- Mg2GaAl2 in #10, (0 0 1)-oriented surface, 13.8 Å slab: r2SCAN+D3(BJ) (remark: doubtful: it includes the strain energy of another functional's geometry) surface energy 1.22 J/m2
- In2GaAs3 in #20, (1 1 0)-oriented surface, 17.0 Å slab: PBEsol surface energy 0.81 J/m2
- SrMgPdAg in #160, (11-20)-oriented surface, 9.2 Å slab: HISS+SOC (remark: doubtful: it includes the strain energy of another functional's geometry) surface energy 0.77 J/m2
- Ba4N2HBr in #166, (11-20)-oriented surface, 8.0 Å slab: TM (remark: doubtful: it includes the strain energy of another functional's geometry) surface energy 0.45 J/m2
- SrSbO2Cl in #11, (0 1 0)-oriented surface, 8.3 Å slab: PBEsol surface energy 0.44 J/m2
- LaYO3 in #148, (10-11)-oriented surface, 9.8 Å slab: r2SCAN surface energy 1.35 J/m2
- Pt8Ag in #162, (0001)-oriented surface, 6.8 Å slab: r2SCAN surface energy 1.66 J/m2
- CoPd3Ni4 in I4/mmm, (100) surface, 9.2 Å film: HISS (remark: doubtful: it includes the strain energy of another functional's geometry) surface energy 1.20 J/m2
- RbHgSbSe3 in P21/c, (001) surface, 12.6 Å film: r2SCAN surface energy 0.24 J/m2
- Sc4SiTe3 in #139, (1 0 0)-oriented surface, 11.4 Å slab: r2SCAN surface energy 0.44 J/m2
- MgNbCo2 in #225, (1 1 0)-oriented surface, 10.6 Å slab: HISS (remark: doubtful: it includes the strain energy of another functional's geometry) surface energy 1.77 J/m2
- Pd5Sn in #12, (1 1 0)-oriented surface, 10.8 Å slab: r2SCAN surface energy 1.58 J/m2
- Hf3Ru2Ir in #123, (1 0 1)-oriented surface, 9.2 Å slab: r2SCAN surface energy 2.59 J/m2
- WTi2SiC4 in #156, (11-20)-oriented surface, 6.5 Å slab: SOGGA (remark: doubtful: it includes the strain energy of another functional's geometry) surface energy 2.10 J/m2
- Mg2SSe in #59, (0 1 0)-oriented surface, 21.3 Å slab: PBEsol surface energy 0.44 J/m2
- Fe2Pt3 in #43, (0 1 0)-oriented surface, 6.5 Å slab: MS-PBEl (remark: doubtful: it includes the strain energy of another functional's geometry) surface energy 2.22 J/m2
- InAl3P4 in #8, (0 1 0)-oriented surface, 7.9 Å slab: r2SCAN+D4 surface energy 0.94 J/m2
- HfTaC2 in #129, (1 0 0)-oriented surface, 4.8 Å slab: r2SCAN (remark: doubtful: it includes the strain energy of another functional's geometry) surface energy 3.79 J/m2
- BaAgAsTe3 in #11, (1 1 0)-oriented surface, 7.8 Å slab: HSE06 surface energy 0.21 J/m2
- MnFe2Ni3 in #123, (1 0 1)-oriented surface, 7.2 Å slab: SCAN+rVV10 (remark: doubtful: it includes the strain energy of another functional's geometry) surface energy 2.66 J/m2
- CoPt2Ni in #25, (1 1 0)-oriented surface, 6.5 Å slab: PET-OMat-S (machine-learned potential) surface energy 1.75 J/m2
- Cu2HfSe2Te in #12, (1 1 0)-oriented surface, 11.5 Å slab: r2SCAN surface energy 0.54 J/m2
- La2AgSn2 in #127, (1 0 0)-oriented surface, 11.4 Å slab: rMS-RPBEl (remark: doubtful: it includes the strain energy of another functional's geometry) surface energy 0.88 J/m2
- MoPt3 in #47, (1 1 0)-oriented surface, 4.5 Å slab: HSEsol (remark: doubtful: it includes the strain energy of another functional's geometry) surface energy 2.11 J/m2
- PdTeSe in #11, (0 1 0)-oriented surface, 7.8 Å slab: r2SCAN surface energy 0.68 J/m2
- Ti4CN3 in #13, (1 1 0)-oriented surface, 7.6 Å slab: HSE06 (remark: doubtful: it includes the strain energy of another functional's geometry) surface energy 2.20 J/m2
- Ir3Zn in #44, (1 0 0)-oriented surface, 6.8 Å slab: LDA (remark: doubtful: it includes the strain energy of another functional's geometry) surface energy 3.52 J/m2
- Ag3CuIn in Pnma, (100) surface, 13.9 Å film: r2SCAN surface energy 1.12 J/m2
- Hf2ZrC2N in P3m1, (11-20) surface, 8.1 Å film: r2SCAN+SOC (remark: doubtful: it includes the strain energy of another functional's geometry) surface energy 3.50 J/m2
- HgAs2 in #164, (11-20)-oriented surface, 5.5 Å slab: vdW-DF3-opt2 (remark: doubtful: it includes the strain energy of another functional's geometry) surface energy 0.49 J/m2
- In2GaPSb2 in #156, (11-20)-oriented surface, 4.4 Å slab: r2SCAN surface energy 0.41 J/m2
- Sc2Cu2Zn in #127, (1 0 0)-oriented surface, 10.5 Å slab: r2SCAN surface energy 1.52 J/m2